First-principles data

BeHgTe₄Zn₂ (space group I4̄), gallium incorporated on the zinc sublattice (GaZn) (site 2 of 2), site fraction 1/10 by PET-OMat-S (machine-learned potential) => substitution energy 0.70 eV
CaSi₆Sr₉ (space group C2/m), barium incorporated on the strontium sublattice (BaSr) (4-fold site), site fraction 1/18 by PET-OMAD-S (machine-learned potential) => substitution energy 0.37 eV
Pt₂ScSi₂ (space group P4/nmm), antimony incorporated on the silicon sublattice (SbSi) (4-fold site), site fraction 1/16 by r2SCAN meta-GGA => substitution energy 1.60 eV
Ag₄As₂Ba (space group P4₂/mnm), silicon incorporated on the arsenic sublattice (SiAs), site fraction 1/8 by r²SCAN+SOC (remark: doubtful: it includes the strain energy of another functional's geometry) => substitution energy 1.14 eV